{"formula": "KPb2Cl5", "sg": "P2_1/c", "xc": "PBE+D3", "remark": "it relaxed far from the starting structure", "lattice parameter a [Å]": 8.837, "b-axis lattice constant [Å]": 7.911, "c [Å]": 12.524, "β [deg]": 90.01}